Simulation summary

Compound, System, Theory, Displacement of Pb from the lattice site [Å]
MgO, "Pb_Mg defect, neutral", DFT (r2SCAN), 0.00